Simulation summary

Compound & Symmetry & Case & Method & Remark & Result \\
\hline
PtMg$_2$Sr & No. 160 & - & PET-MAD-S 1.6 (machine-learned potential) & - & average volume per atom 26.4 Å^3/atom \\
(001)-oriented PtY$_2$ surface & No. 62 & 17.4 Å thick & r²SCAN & - & surface energy 1.03 J m-2 \\
RhCo3Pt & - & (11-20) film, about 8 Å thick, with Ir for the outermost Rh & GGA-PBEsol & - & mean distance to the closest neighbouring atom 2.400 angstrom; vertical distance between the top and bottom atoms 6.790 angstrom; d$_{NN}$ between a substituted site and the rest of the film 2.506 angstrom \\
ScIn2AlN4 & I-4 & - & r²SCAN & - & average volume per atom 13.8 Å^3/atom \\
(100)-oriented GaZnNb surface & No. 129 & 9.2 Å thick & HISS & - & work function φ 4.39 eV \\
Al$_2$MnGe & - & (001) surface slab, thickness: approx. 8 Å, indexing: ordered cell, substitution: Tl for outermost Al & HSE06 & - & density of states within about 0.2 eV of the Fermi energy 0.292 states/eV per atom; degree of spin polarisation around E$_F$ -9.53 %; maximum site-projected spin moment 3.599 μ_B \\
SiTe & No. 5 & free-standing 2D crystal, 3-layer slab & vdW-DF-cx & - & theoretical lowest direct band-gap energy E$_{dir}$ 0.554 eV \\
RbAuS2O8 & P-1 & neutral H interstitial, 36-atom cell & r²SCAN & - & theoretical largest gap near E$_F$ 2.534 eV; theoretical HOMO-LUMO energy gap ΔE$_{HL}$ 0.976 eV \\
GaIr$_5$Mg$_2$B$_2$ & No. 127 & Al at the Ga position, 1 out of 4 & rev-vdW-DF2 & doubtful & density of states within about 0.4 eV of the Fermi energy 0.303 states/eV per atom \\
Al$_2$Y$_4$O & - & (100) surface slab, thickness: approx. 11 Å, indexing: ordered cell, substitution: Sc for outermost Y & r²SCAN & - & density of states within about 0.2 eV of the Fermi energy 0.787 states/eV per atom \\
(010)-oriented ZnCd$_2$Se$_3$ surface & No. 44 & 12.6 Å thick & Stillinger-Weber (force field) & - & surface energy 0.81 J m-2 \\
SnO$_2$ & No. 164 & free-standing 2D crystal, 1-layer-thick film & optB88-vdW & doubtful & hole effective mass (harmonic mean over directions) 3.711 m_0 \\
(110)-oriented Zn$_2$HfSc surface & No. 123 & 4.6 Å thick & HSE06 & - & density of states within about 0.2 eV of the Fermi energy 0.927 states/eV per atom \\
Mn2VPO7 & Cm & - & HSE06 & - & theoretical largest gap near E$_F$ 3.000 eV; theoretical HOMO-LUMO energy gap ΔE$_{HL}$ 3.000 eV; maximum site-projected spin moment 4.382 μ_B \\
Mg3ZrPt2 & Pmc21 & - & r2SCAN-L & - & theoretical band-gap energy 0.00 eV \\
ordered Mg$_{0.5}$Hg$_{0.5}$S & No. 31 & - & GGA-PBEsol & - & average volume per atom 23.9 Å^3/atom \\